{"formula": "CuGaTeS", "sg": "I212121", "xc": "r²SCAN", "energy separation between the two highest valence bands [eV]": 0.00}